Task: estimate the GGA-PBE result for HfO$_{2}$ in P4$_{2}$/nmc (-3% biaxial strain in the (001) plane, other dimensions held) (remark: doubtful).
Answer: lowest zone-centre optic mode frequency (negative when imaginary) 114.6 1/cm